Within HSE06-D3(BJ)//r2SCAN+rVV10, the reaction C4H10O3P* + H2O → BuPO3H2 + OH* at a full inhibitor layer of butylphosphonic acid (bound by BuPO3H2 + OH* → PC4H10O3* + H2O; 4.5 per nm²) on hydroxylated monoclinic ZrO2(-111) facet bearing 4.5 bridging OH groups per square nanometer (simulation cell cross-section 1.33 nm²) (remark: r2SCAN+rVV10 missed its lab check on layers' densities and losses; other bonds change too; the reference surface relaxed to a lower form) is found to have an energy of the separated products relative to the separated reactants of 2.12 eV and a desorption energy E_des of the gas-phase product of 1.66 eV.
hexafluorobutadiene adsorbed on bare bixbyite In2O3(111) (coverage 0.56 per nm², intact) was studied in r2SCAN+rVV10 (remark: electrons probably enter the slab's conduction band, so it's sensitive to the cell and method; a lower structure may have been missed; a bond of the surface opens), where its sum of the net atomic Bader charges over the adsorbate equals 1.00 e and its adsorption-induced vacuum level shift equals -0.22 eV.
Within a mean-field microkinetic model on RPBE//rev-vdW-DF2 (worse than guessing on published processes), plasma-free ALD of Ru metal on Ru(0001) with [RuCl2(CO)3]2 and HCHO (doses: 10 Pa for 2 s then 100 Pa for 10 s, with 5 s purges) (remark: this model missed its lab check; the model has no sink for the precursor's carbon, so any that stays limits growth) is found to have a T_min of the ALD window (scan range 50–400 °C) of 225 °C.
sphalerite-type AlN with In occupying 25% of the cation sublattice (fully relaxed Al36In12N48 supercell, one special quasi-random structure) was studied in DFT-r2SCAN (remark: not checked against measurements), where its ΔE relative to wurtzite equals -63.1 meV per formula unit.
Within r2SCAN on r2SCAN+rVV10 geometries, one Ne atom in regular-density glassy SiO2 (structure created by bond switching) (site of lowest insertion energy in one supercell, nearest atom of the unperturbed glass 3.11 Å from its center, tightest contact Ne–O 3.11 Å) (remark: not checked against measurements; the glass is a bond-switching model) is found to have an incorporation energy E_inc (free-gas reference, negative means bound) of -0.06 eV.
An O atom (bonded to 4 In; 3.49 Å from the defect) at an O vacancy holding two H (charge +2; as one H on metal and a hydroxyl; the missing O was bonded to 4 In; nearest metals In at 2.1 Å, In at 2.2 Å, In at 2.7 Å, In at 3.1 Å and In at 3.5 Å) in amorphous In-Zn oxide (In:Zn = 2:1) was studied in LAK on r2SCAN geometries (remark: such values missed their lab check; a learned potential made the glass), where its ¹⁷O QCC (C_Q) equals -2.00 MHz.
Within r2SCAN+rVV10, a shorted capacitor of wurtzite Al0.67Sc0.33N (0001) between Hf(0001) electrodes (8 cation planes thick, ordered alloy with zigzag chains of the rarer cation, hcp Hf strained to fit the film, single domain) (remark: this method missed its lab check; an interface reacted; a band edge is near the Fermi level in r2SCAN+rVV10, so carriers may spill into the film; includes any change in the interface's bonding) is found to have a Φ_n(P away from electrode) − Φ_n(P toward electrode) of -0.74 eV, a change in electron barrier height on polarisation reversal (away from the electrode minus towards it, rescaled to a thick film) of -0.72 eV and an effective electrode screening length (λ_eff) of -0.030 angstrom.
Within r2SCAN + Boltzmann transport with a constant mean free path, L12 Pt3Zn (relaxed using the r2SCAN functional) (remark: this method missed its lab check) is found to have a normal Hall coefficient at 295 K (low field, negative for n-type conduction) of 0.614 ×10⁻¹⁰ m³/C.
the gas-phase dissociative ionization e⁻ + Zn(NMe2) → Zn⁺ + NMe2 + 2 e⁻ was studied in B2GP-PLYP-D3(BJ)//ωB97X-D3(BJ) (remark: not checked against measurements), where its thermochemical threshold E_th(0 K) equals 9.72 eV.
polar orthorhombic (Pca21) ZrO2 with Mg on 3.12% of the cation sites and compensating vacancies on 1.56% of the O sites (stress-free, one Zr31MgO63 SQS, most favourable unconstrained ferroelectric reversal path identified in a cell of 32 f.u.) was studied in DFT-PBEsol (remark: not checked against measurements), where its transition-state energy for polarization switching, relative to the initial polar state equals 27.7 meV per formula unit.
Within PBEsol on rescaled r2SCAN geometries, a free-standing 0.76 nm thick (100) film of cubic Rh (space group Fm-3m, No. 225) (4-layer slab at 300 K, current in the [011] direction) (remark: not checked against measurements; functionals differ widely on its moments) is found to have a ballistic electrical conductance per unit transverse length of 23.8 G₀/nm, a ballistic electrical conductance divided by cross-section area of 2.44 ×10¹⁵ S/m², a (G_bal/A)/(G_bal/A)_bulk of 1.05 and an electrical conductivity normalized to the bulk value for the same constant relaxation time of 0.689.
Within optB88-vdW//rev-vdW-DF2, loss of one F atom from adsorbed SiCl3F to the surface, forming SiCl3* and F*, on Si-terminated NbSi2(10-12) (remark: the same calculation in rev-vdW-DF2 missed its lab check; the saddle is mainly another motion than the bond's breaking) is found to have an activation energy from the adsorbed reactant of 0.64 eV and an apparent activation energy relative to the gas-phase reactant of 0.14 eV.
wurtzite Al0.75Sc0.25N with oxygen substituted on 6.25% of anion sites and a compensating cation-vacancy concentration of 2.08% of cation sites ((0001) film, biaxial strain ε = +1%, one quasi-random cation arrangement in an Al35Sc12N45O3 cell) was studied in DFT (LDA) (remark: not checked against measurements), where its static dielectric constant in the c-plane, strain-clamped equals 9.33 and its static dielectric constant along c at fixed strain equals 12.61.
Within DFT-HSE06, interstitial N in ferroelectric LiTaO3 (space group R3c) (remark: a lower state may be missing; the host's gap is unsure; this method missed its lab check) is found to have a (3+/2+) thermodynamic transition level above the valence band edge of 2.29 eV, a (3+/2+) thermodynamic transition level below the conduction band edge of 3.20 eV, a (2+/0) thermodynamic transition level above the valence band edge of 2.60 eV, a (2+/0) thermodynamic transition level below the conduction band edge of 2.88 eV, a (0/-) thermodynamic transition level above the valence band edge of 3.43 eV and a (0/-) thermodynamic transition level below the conduction band edge of 2.06 eV.
Within r2SCAN+rVV10, wurtzite AlN with In on 8.33% of the cation sites ((0001) film at -2% biaxial strain, one quasi-random Al44In4N48 cell) is found to have a mean q_B(Al) of 2.50 e, a mean q_B(In) of 1.55 e and a mean q_B(N) of -2.42 e.
Within r2SCAN+rVV10, a slab model of the monoclinic HfO2 (111) surface (P21/c, free-standing, 5 cation layers) (added O coverage of 1 per 49 Å² on each face, bound as peroxide) (remark: the same calculation in HSE06 missed its lab check; the k-mesh can miss a band edge) is found to have a mean bulk-based ionization potential (IP) of the top and bottom surfaces of 7.59 eV.
Ga_Si in beta-Si3N4 (charge 0, spin 1/2, about Cs symmetry, nucleus: N with 2 Si at 1.77 Å and 1 Ga at 1.95 Å, with the most spin) was studied in PBEsol on HSE06 geometries, where its a_iso(¹⁴N) equals 13.5 MHz, its ¹⁴N anisotropic hyperfine constant b (A∥ = a + 2b) equals 22.9 MHz, its C_Q(¹⁴N) equals 1.63 MHz and its atomic spin population (Voronoi partitioning) equals 0.466 electrons.
Ir(111) with adsorbed IrI3 was studied in detailed balance with unit sticking on RPBE//rev-vdW-DF2 (remark: the same calculation in rev-vdW-DF2 missed its lab check on binding energies), where its log10(k_d/s⁻¹) for desorption at 200 °C equals -22.9, its log10(k_d/s⁻¹) for desorption at 300 °C equals -15.6 and its log10(k_d/s⁻¹) for desorption at 400 °C equals -10.6.
ScCl2⁻ formation by electron attachment to gas-phase ScCl3 with loss of a neutral chlorine atom was studied in PBE0-D3(BJ)//ωB97X-D3(BJ) (remark: not checked against measurements), where its thermochemical threshold E_th(0 K) equals 3.70 eV.
AlN (space group P63mc) (wurtzite structure, in uniaxial strain normal to (0001), lateral lattice held) was studied in DFT-r2SCAN, where its true tensile stress at 1.2% strain equals 4.63 GPa, its true tensile stress at 3% strain equals 11.5 GPa, its true tensile stress at 6% strain equals 22.3 GPa, its true tensile stress at 9% strain equals 31.5 GPa, its true tensile stress at 12% strain equals 38.3 GPa and its true tensile stress at 15% strain equals 41.2 GPa.
Within rev-vdW-DF2//r2SCAN+rVV10, the ligand transfer F* + SiHCl(CH3)2 → Cl* + SiHF(CH3)2, which hands Cl to a top Zr atom (originally bonded to 6 F) on β-ZrF4 (100) facet (1.54 nm^2 surface supercell) (remark: not checked against measurements) is found to have an adsorption energy before reaction (negative if bound) of -0.73 eV, a net reaction energy including product desorption, relative to the separated reactants of -0.08 eV, a reaction energy from the separated reactants to the adsorbed products, before desorption of -0.69 eV and a desorption energy of the product molecule of 0.61 eV.
Within transition-state theory with Eckart tunneling on PW6B95-D3(BJ)//ωB97X-D3(BJ), the metathesis reaction HfF4 + Si2H6 → HfHF3 + SiH3SiH2F in the gas phase (remark: not checked against measurements) is found to have a common logarithm of the high-pressure limiting rate coefficient in cm³ molecule⁻¹ s⁻¹ at 100 °C of -25.9, a common logarithm of the high-pressure limiting rate coefficient in cm³ molecule⁻¹ s⁻¹ at 200 °C of -23.4, a common logarithm of the high-pressure limiting rate coefficient in cm³ molecule⁻¹ s⁻¹ at 300 °C of -21.8 and a common logarithm of the high-pressure limiting rate coefficient in cm³ molecule⁻¹ s⁻¹ at 400 °C of -20.6.
Within LC-ωPBE-D3(BJ)/SMD//B3LYP-D4, the aqueous cleavage of the Si-O bond of SiH(SiH3)2-OH (a cluster model of silicon) by HF with H3O⁺ (reactants plus 3 explicit H2O, preformed etchant complex conc. 1 M, associative mechanism) (remark: this method missed its lab check) is found to have an activation free energy at 25 °C (largest rise from the reactants or any earlier minimum) of 43.1 kJ mol⁻¹ and a log10 of the pseudo-first-order Eyring rate constant per bond in s⁻¹ at 25 °C and 1 mol/L preassociated etchant of 5.3.
Within RPBE//rev-vdW-DF2, Mo* on Si-terminated tetragonal MoSi2(112) (remark: the same calculation in rev-vdW-DF2 missed its lab check) is found to have an E_form relative to bulk Mo of 0.48 eV.